Calculated properties

r²SCAN predicts that Si:Hf₀.₂₅Zr₀.₇₅O₂ in the antipolar Pbca phase, 3.12 cation% Si (stress-free, one quasi-random Zr24Hf7SiO64 cell) (remark: not checked against measurements) has an energy difference from the polar Pca2_1 phase, E − E(Pca2_1) of 4.3 meV per formula unit.